DFT results

- Ag1 C4 Na3 [No. 12]: r2SCAN ρ 2.57 g/cc, energy relative to competing phases 286 meV atom⁻¹, cohesion energy 4.30 eV per atom
- Cr2 H6 Na1 [No. 225]: r2SCAN ρ 2.46 g/cc, cohesion energy 2.50 eV per atom, N(EF) 0.089 per eV per atom
- Bi1 Er1 Li2 Te4 [No. 166]: optB86b-vdW ρ 6.59 g/cc
- Li1 Mg2 N3 Sr2 [No. 194]: PBE ρ 3.86 g/cc, energy relative to competing phases 52 meV atom⁻¹, cohesion energy 3.52 eV per atom